KCaAsS₄ [P2₁/m] | r²SCAN + spin-orbit coupling | spin splitting of the valence band 0.00 meV | spin-splitting parameter α of the valence band 0.00 eV Å | conduction-band spin splitting 0.00 meV | linear spin-splitting coefficient of the conduction band 0.00 eV Å
AgPaV₂O₈ [P3̄m1] | r²SCAN + spin-orbit coupling | spin splitting of the valence band 0.00 meV | spin-splitting parameter α of the valence band 0.00 eV Å | conduction-band spin splitting 0.00 meV | linear spin-splitting coefficient of the conduction band 0.00 eV Å
LaMgAl₁₁O₁₉ (lanthanum magnesium hexaaluminate) [P6₃mc] | r²SCAN + spin-orbit coupling | spin splitting of the valence band 0.00 meV | conduction-band spin splitting 0.00 meV
Rb3KSb2O5 [Cm] | r²SCAN + spin-orbit coupling | spin splitting of the valence band 0.00 meV | conduction-band spin splitting 0.00 meV
C₁₂H₁₈Cl₄N₂ [P1̄] | r²SCAN + spin-orbit coupling | spin splitting of the valence band 0.00 meV | spin-splitting parameter α of the valence band 0.00 eV Å | conduction-band spin splitting 0.00 meV | linear spin-splitting coefficient of the conduction band 0.00 eV Å
NaMg₂RhH₈ [P3̄m1] | r²SCAN + spin-orbit coupling | spin splitting of the valence band 0.00 meV | spin-splitting parameter α of the valence band 0.00 eV Å | conduction-band spin splitting 0.00 meV | linear spin-splitting coefficient of the conduction band 0.00 eV Å
C₂H₃N₃OS [P1̄] | r²SCAN + spin-orbit coupling | spin splitting of the valence band 0.00 meV | spin-splitting parameter α of the valence band 0.00 eV Å | conduction-band spin splitting 0.00 meV | linear spin-splitting coefficient of the conduction band 0.00 eV Å
ReNCl₄ (rhenium nitride tetrachloride) [I4] | r²SCAN + spin-orbit coupling | spin splitting of the valence band 9 meV | conduction-band spin splitting 7 meV | linear spin-splitting coefficient of the conduction band 0.15 eV Å
C₉H₈N₂O₆ [P1̄] | r²SCAN + spin-orbit coupling | spin splitting of the valence band 0.00 meV | spin-splitting parameter α of the valence band 0.00 eV Å | conduction-band spin splitting 0.00 meV | linear spin-splitting coefficient of the conduction band 0.00 eV Å
Na₂Tl₃I₃Br₂ [I4/mmm] | r²SCAN + spin-orbit coupling | spin splitting of the valence band 0.00 meV | spin-splitting parameter α of the valence band 0.00 eV Å | conduction-band spin splitting 0.00 meV | linear spin-splitting coefficient of the conduction band 0.00 eV Å
LaCu₃Se₃ [R3̄] | r²SCAN + spin-orbit coupling | spin splitting of the valence band 0.00 meV | spin-splitting parameter α of the valence band 0.00 eV Å | conduction-band spin splitting 0.00 meV | linear spin-splitting coefficient of the conduction band 0.00 eV Å
Y₃NS₃ [P2₁/c] | r²SCAN + spin-orbit coupling | spin splitting of the valence band 0.00 meV | spin-splitting parameter α of the valence band 0.00 eV Å | conduction-band spin splitting 0.00 meV | linear spin-splitting coefficient of the conduction band 0.00 eV Å
NaGe₃AsP₂ [Pmc2₁] | r²SCAN + spin-orbit coupling | spin splitting of the valence band 4 meV | conduction-band spin splitting 0.00 meV
Ba₂ScTaS₆ [P2₁/c] | r²SCAN + spin-orbit coupling | spin splitting of the valence band 0.00 meV | spin-splitting parameter α of the valence band 0.00 eV Å | conduction-band spin splitting 0.00 meV | linear spin-splitting coefficient of the conduction band 0.00 eV Å
C₈H₁₀Br₂CdN₆O₂ [P1̄] | r²SCAN + spin-orbit coupling | spin splitting of the valence band 0.00 meV | spin-splitting parameter α of the valence band 0.00 eV Å | conduction-band spin splitting 0.00 meV | linear spin-splitting coefficient of the conduction band 0.00 eV Å
Ra₂LuAsO₆ [Fm3̄m] | r²SCAN + spin-orbit coupling | spin splitting of the valence band 0.00 meV | spin-splitting parameter α of the valence band 0.00 eV Å | conduction-band spin splitting 0.00 meV | linear spin-splitting coefficient of the conduction band 0.00 eV Å
La₃AsS₆ [Cmc2₁] | r²SCAN + spin-orbit coupling | spin splitting of the valence band 1 meV | conduction-band spin splitting 21 meV
Rb₃Ca₂I₂Cl₅ [I4/mmm] | r²SCAN + spin-orbit coupling | spin splitting of the valence band 0.00 meV | spin-splitting parameter α of the valence band 0.00 eV Å | conduction-band spin splitting 0.00 meV | linear spin-splitting coefficient of the conduction band 0.00 eV Å
Sr₆TeSe₂S₃ [C2/m] | r²SCAN + spin-orbit coupling | spin splitting of the valence band 0.00 meV | spin-splitting parameter α of the valence band 0.00 eV Å | conduction-band spin splitting 0.00 meV | linear spin-splitting coefficient of the conduction band 0.00 eV Å
CBrF3 [P21/c] | r²SCAN + spin-orbit coupling | spin splitting of the valence band 0.00 meV | spin-splitting parameter α of the valence band 0.00 eV Å | conduction-band spin splitting 0.00 meV | linear spin-splitting coefficient of the conduction band 0.00 eV Å
ZnSc₂(SeO₃)₄ [Pc] | r²SCAN + spin-orbit coupling | spin splitting of the valence band 0.00 meV | conduction-band spin splitting 20 meV
PbHfBr₆ [C2/m] | r²SCAN + spin-orbit coupling | spin splitting of the valence band 0.00 meV | spin-splitting parameter α of the valence band 0.00 eV Å | conduction-band spin splitting 0.00 meV | linear spin-splitting coefficient of the conduction band 0.00 eV Å
C26H22N2O10S2 [P-1] | r²SCAN + spin-orbit coupling | spin splitting of the valence band 0.00 meV | spin-splitting parameter α of the valence band 0.00 eV Å | conduction-band spin splitting 0.00 meV | linear spin-splitting coefficient of the conduction band 0.00 eV Å
KPH4 [Cmcm] | r²SCAN + spin-orbit coupling | spin splitting of the valence band 0.00 meV | spin-splitting parameter α of the valence band 0.00 eV Å | conduction-band spin splitting 0.00 meV | linear spin-splitting coefficient of the conduction band 0.00 eV Å